DFT results

Within mBEEF, the (010) surface of Na2AgCl3 in Immm (11.1 Å film) (remark: doubtful: it includes the strain energy of another functional's geometry) is found to have a specific surface energy of 0.2 J/m2.